Simulation summary

B3LYP-D4/C-PCM run on aqueous cleavage of the Si-Cl bond of Si(OSiH3)(OH)2-Cl (a cluster model of SiO2 with leftover Cl) by water, microsolvated by 3 additional waters, in pure water, direct adduct-free channel (remark: this method missed its lab check) finished: Gibbs free energy rise ΔG (25 °C, between the two barrier-defining points of ωB97M-V) = 43.8 kJ/mol
HSE06-D3(BJ) on r2SCAN+rVV10 geometries run on van der Waals heterostructure of monolayer HfSe2 on polar monolayer In2S3 (α-In2Se3 structure), 1×1 on 1×1 supercell, polar layer strained to match, on reversing its polarization from pointing away from HfSe2 to pointing toward it (remark: not checked against measurements) finished: energy change per unit area = 0.82 meV/Å²
r²SCAN run on Ta (Im-3m), Mn migration by the interstitial mechanism finished: QB(Mn, TS) from Bader charge analysis = -1.02 e, μ(Mn) at the transition state = 0.0 Bohr magnetons, relaxation volume ΔV_rel at the transition state = 17.1 Å3, minimum Mn-Ta distance at the transition state = 2.15 Å
DD-PBE0 run on oxygen vacancy in amorphous indium–gallium–zinc oxide (In:Ga:Zn atomic ratio 1:1:4), 156-atom supercell, sample 5, EF at the CBM, referenced to ½O2 (remark: a learned potential made the glass; not checked against measurements; corrected for the glass's own relaxation) finished: defect formation energy at the lowest-energy site, q = +2 = 3.08 eV
r²SCAN run on amorphous oxide with a metal composition of In:Ga:Zn = 5:1:3, Ga atom (bonded to 4 O; 2.44 Å from the defect) at interstitial H (charge +1; as a hydroxyl; nearest metals Ga at 2.4 Å, Zn at 2.5 Å, Zn at 2.6 Å, Zn at 3.1 Å and Ga at 3.2 Å) (remark: not checked against measurements; a learned potential made the glass; includes a lasting rearrangement of the glass; without the cell's charged background, about 0.2 eV higher per unit of positive charge; with the core hole its sign may differ) finished: initial-state Ga 1s binding energy relative to the average for gallium in the defect-free film = -0.36 eV, initial-state Ga 1s core-level binding energy shift relative to the same atom in the defect-free structure = 0.18 eV
transition-state theory on rev-vdW-DF2//r2SCAN+rVV10 run on Ru(0001) (clean surface), reaction TiCl4 → TiCl4* (between the inhibitors) at a full inhibitor layer of butanethiol (bound by BuSH → C4H9S* + ½ H2; 5.7 per nm²), less one molecule per cell,, in-plane cell area 1.57 nm², pressure of the gas 10 Pa (remark: not checked against measurements; each molecule is taken to wait as the bound ion; from a constrained structure, not a true saddle; the adsorbed precursor is ionized, so this holds only at about one per cell; the inhibitors move aside, over an unknown barrier; the top may be a constrained point on the way into the layer; with estimated vibrations) finished: activation energy for reaction out of the adsorbed state from the Arrhenius equation at 250 °C = 0.87 eV, log k (base 10, k in s⁻¹) for the surface reaction from the adsorbed state at 250 °C = 3.6
PW6B95-D3(BJ)//ωB97X-D3(BJ) run on gas-phase silyl group transfer between TiF4 and Si2Cl6 producing Ti(SiCl3)F3 and SiCl3F (remark: not checked against measurements; a far lower saddle may exist) finished: activation enthalpy ΔH‡ at 298 K for the singlet pathway from isolated reactants = 173.2 kJ/mol
transition-state theory on optB88-vdW//r2SCAN+rVV10 run on Cu(111) (clean surface), reaction RuO4 → RuO3* + O* at a full inhibitor layer of trichloro(propyl)silane (bound by Si(nPr)Cl3 → SiC3H7Cl2* + Cl*; 2.0 per nm²), less one molecule per cell,, in-plane cell area 1.48 nm², pressure of the gas 10 Pa (remark: not checked against measurements; its electronic state is in doubt; the inhibitors move aside, over an unknown barrier; the product can fall back, so it assumes a further step that takes 1 s; with estimated vibrations) finished: log10 of the net rate per site in s⁻¹ at 150 °C, ignoring competing reactions = -6.0, log10 of the net rate per site in s⁻¹ at 250 °C, ignoring competing reactions = -4.7, log10 of the net rate per site in s⁻¹ at 350 °C, ignoring competing reactions = -3.8
r2SCAN-D4/SMD//B3LYP-D4 run on the aqueous cleavage of the Si-Ge bond of Si(GeH3)(OH)2-GeH3 (a cluster model of SiGe) by H2F3⁻, 3 further explicit waters, etchant at 1 mol/L, associative path (remark: this method missed its lab check) finished: relative Gibbs energy of IM3 at 25 °C (bond broken, new group bound to the center, separated reactants = 0) = 10.2 kJ/mol, ΔG_TS4 relative to the sum of the isolated reactants (transfer of 5 H, T = 25 °C) = 7.6 kJ/mol, ΔG of the product complex vs. separated reactants (25 °C) = -98.0 kJ/mol
HSE06 (partly with r2SCAN force constants) + T-matrix and Boltzmann transport run on MgO (Fm-3m), interstitial P, charge +3, no free-carrier scattering, 1e20 defects/cm³ (remark: the same calculation in r2SCAN missed its lab check on dopants that give free carriers; the defect's scattering is probably a little low) finished: mean defect scattering rate of 2 THz phonons = 20 ns⁻¹, mean defect scattering rate of 3 THz phonons = 110 ns⁻¹, mean defect scattering rate of 4 THz phonons = 270 ns⁻¹, mean defect scattering rate of 6 THz phonons = 450 ns⁻¹, mean defect scattering rate of 8 THz phonons = 320 ns⁻¹, mean defect scattering rate of 12 THz phonons = 340 ns⁻¹
r2SCAN ΔSCF on r2SCAN+rVV10 geometries run on α-cristobalite SiO2(101) surface with 4.9 single silanol groups per nm², O atom (in a molecule with no bond to the surface; bonded to H and C; donating an H bond to O) of intact adsorbed tBuCOOH, adsorbed at a surface density of 0.61 × 10¹⁴ per cm² (remark: not checked against measurements) finished: core-level O 1s binding-energy shift (relative to O bonded to H and C in gaseous tBuCOOH) = -0.46 eV, initial-state part of the O 1s shift (relative to O bonded to H and C in gaseous tBuCOOH) = 0.51 eV, final-state (screening) part of the O 1s shift (relative to O bonded to H and C in gaseous tBuCOOH) = -0.97 eV
r²SCAN run on amorphous oxide with a metal composition of In:Ga:Zn = 1:3:6, Zn atom (with a share of the trapped electrons; neighbours O at 2.00, 2.07 and 2.21 Å; nearest metal Zn at 2.58 Å; 1.59 Å from the defect) at an O vacancy (charge 0; the missing O was bonded to 1 Ga and 3 Zn; nearest metals Zn at 1.4 Å, Zn at 1.6 Å, Zn at 2.0 Å, Ga at 2.5 Å and Zn at 2.9 Å) (remark: not checked against measurements; a learned potential made the glass; with the core hole its sign may differ) finished: initial-state Zn 1s binding energy relative to the average for zinc in the defect-free film = 0.74 eV, initial-state Zn 1s core-level binding energy shift relative to the same atom in the defect-free structure = 0.60 eV
rev-vdW-DF2 run on Fe_W–H_ad complex in free-standing monolayer 2H-WS2 (remark: not checked against measurements) finished: formation energy when neutral (from bcc Fe, H2 gas and bcc W) = 2.98 eV
r²SCAN run on gallium nitride (GaN) (P63mc), Ga-site Cr at an a-type TED, Burgers vector 1/3⟨11-20⟩, line along [0001], glide plane (1-100), core structure: 5/7 ring, one defect per 10.4 Å of line finished: shortest interatomic distance from Cr in the bulk crystal (charge state +1) = 1.88 Å, Löwdin atomic charge on Cr in the bulk (q = +1) = 1.35 e, Hirshfeld magnetic moment of Cr in the bulk in charge state +1 = 1.85 Bohr magnetons
r2SCAN + spin-orbit coupling + Boltzmann transport with a constant mean free path run on Mo2TaB2 (P4/mbm), DFT-r2SCAN optimised crystal structure (remark: not checked against measurements) finished: transverse ordinary magnetoresistance Δρ/ρ0 (three-axis mean, B × mean free path = 100 T·nm) = 1.7 %, transverse ordinary magnetoresistance Δρ/ρ0 (three-axis mean, B × mean free path = 1000 T·nm) = 34 %, orbital contribution to the longitudinal magnetoresistance at Bλ = 100 T nm, averaged over x, y and z = 0.47 %, orbital contribution to the longitudinal magnetoresistance at Bλ = 1000 T nm, averaged over x, y and z = 9.2 %
r2SCAN+rVV10//rev-vdW-DF2 run on sublimation Fe2(C4H14NSi2)4(s) → Fe2(C4H14NSi2)4(g) (C4H14NSi2 has SMILES C[SiH](C)[N-][SiH](C)C), molecular solid, space group: P-1, formula units per primitive cell: 1 (remark: the same calculation in rev-vdW-DF2 missed its lab check on differences between like compounds; the crystal's bond lengths may be wrong, to judge by measurements) finished: static-lattice sublimation energy = 166.6 kJ/mol, heat of sublimation at 298 K (approximated as static energy − 2RT) = 161.6 kJ/mol